Calculated properties

## amorphous SiOCN with 11% H (modelled as Si40O40N18C10H14), one H2O molecule, at one cell's bottleneck, centred 3.09 Å from the nearest atom of the undisturbed glass, closest contact H to O 2.18 Å
transition-state theory on r2SCAN+rVV10 results
remark: not checked against measurements; the glass is a bond-switching model; may hold only below about 10^1 Pa; for the intact gas, which may also react with the glass; the top is approximate, as no saddle converged; uncertain by an order of magnitude or more; a real film may be far more permeable
log₁₀[P/(mol m⁻¹ s⁻¹ Pa⁻¹)] (that cell, dilute gas, 25 °C): -7.3

## amorphous SiO<sub>2</sub> with one OH group per six Si atoms (Si<sub>36</sub>O<sub>75</sub>H<sub>6</sub> model), one Kr atom, in a ring of 10 Si and 10 O atoms at the bottleneck of a single cell, with a closest contact of 2.52 Å (Kr–H), centered 0.55 Å from the nearest atom in the unperturbed amorphous structure
transition-state theory on r2SCAN+rVV10 results
remark: not checked against measurements; the glass is a bond-switching model; uncertain by an order of magnitude or more; a real film may be far more permeable
log₁₀[P/(mol m⁻¹ s⁻¹ Pa⁻¹)] (that cell, dilute gas, 200 °C): -38.2
log₁₀[P/(mol m⁻¹ s⁻¹ Pa⁻¹)] (that cell, dilute gas, 400 °C): -31.1

## amorphous SiCN:H with a hydrogen content of 21 at.% (simulation cell Si<sub>46</sub>N<sub>32</sub>C<sub>26</sub>H<sub>28</sub>), one H2 molecule, bottleneck in one amorphous cell, ringed by 9 Si, 4 C and 5 N atoms, centred 1.55 Å from the closest atom of the unperturbed matrix, shortest contact d(H–H) = 1.71 Å
transition-state theory on r2SCAN+rVV10 results
remark: not checked against measurements; the glass is a bond-switching model; for the intact gas, which may also react with the glass; uncertain by an order of magnitude or more; a real film may be far more permeable
log₁₀[P/(mol m⁻¹ s⁻¹ Pa⁻¹)] (that cell, dilute gas, 25 °C): -29.6
log₁₀[P/(mol m⁻¹ s⁻¹ Pa⁻¹)] (that cell, dilute gas, 200 °C): -23.6
log₁₀[P/(mol m⁻¹ s⁻¹ Pa⁻¹)] (that cell, dilute gas, 400 °C): -20.5

## amorphous Si4O5N2, one Cl2 molecule, at one cell's bottleneck, in a ring of 6 Si, 3 N and 3 O atoms, centred 1.85 Å from the nearest atom of the undisturbed glass, closest contact Cl to Si 2.66 Å
transition-state theory on r2SCAN+rVV10 results
remark: not checked against measurements; a learned potential made the glass; for the intact gas, which may also react with the glass; uncertain by an order of magnitude or more; a real film may be far more permeable
log₁₀[P/(mol m⁻¹ s⁻¹ Pa⁻¹)] (that cell, dilute gas, 25 °C): -62.2
log₁₀[P/(mol m⁻¹ s⁻¹ Pa⁻¹)] (that cell, dilute gas, 200 °C): -45.3
log₁₀[P/(mol m⁻¹ s⁻¹ Pa⁻¹)] (that cell, dilute gas, 400 °C): -36.7
log₁₀[P/(mol m⁻¹ s⁻¹ Pa⁻¹)] (that cell, dilute gas, 900 °C): -27.9